r²SCAN+D3 predicts that hexagonal Ce$_7$Ni$_3$ (space group P6$_3$mc, No. 186) (remark: it relaxed far from the starting structure) has a heat of formation of -0.10 eV per atom.